VNbC (P3m1) / PET-OMat-S (machine-learned potential) / VRH shear modulus G 74.34 GPa / isotropic Young's modulus in the Voigt–Reuss–Hill (VRH) scheme 199.0 GPa / C11 371.9 GPa / C12 121.6 GPa / C13 126.0 GPa / C33 357.5 GPa
Na2TaNbO6 (R3) / SevenNet-l3i5 (machine-learned potential) / VRH shear modulus G 51.72 GPa / isotropic Young's modulus in the Voigt–Reuss–Hill (VRH) scheme 134.0 GPa / C11 198.2 GPa / C12 71.28 GPa / C13 66.17 GPa / C33 179.4 GPa
ZrVF6 (Fm-3m) / r2SCAN meta-GGA / VRH shear modulus G 34.72 GPa / isotropic Young's modulus in the Voigt–Reuss–Hill (VRH) scheme 91.74 GPa / C11 224.4 GPa / C12 16.01 GPa / C44 12.98 GPa / largest on-site spin moment 2.654 Bohr magnetons
MgAlSe2I (P2/m) / PET-MAD-S 1.6 (machine-learned potential) / VRH shear modulus G 19.74 GPa / isotropic Young's modulus in the Voigt–Reuss–Hill (VRH) scheme 49.55 GPa / Poisson's ratio (Voigt–Reuss–Hill average) 0.255 / longitudinal wave speed cL in a polycrystal 3.860 km s⁻¹ / transverse wave speed cT in a polycrystalline solid 2.213 km s⁻¹ / elastic Debye temperature θD 241.9 K